First-principles data

At the PBE0-D3(BJ)/SMD//B3LYP-D4 level, the aqueous reaction of water with the SnO2 model cluster Sn(OH)3-OSn(OH)3 that breaks the Sn–O bond (no further explicit waters, etchant at 1 mol/L, hydrolysis) (remark: this method missed its lab check; the change with temperature is unreliable; the metal has fewer neighbors than in many solids, so may react far more easily than its film; the metal may hold too few waters; ωB97M-V's barriers on metals are below measured ones; forms with a further bridge, which can be much lower, were left out) shows a log10(k_Eyring/s⁻¹) per bond at 80 °C in pure water of 7.8 and a log10(k_Eyring/s⁻¹) per bond at 160 °C in pure water of 8.4.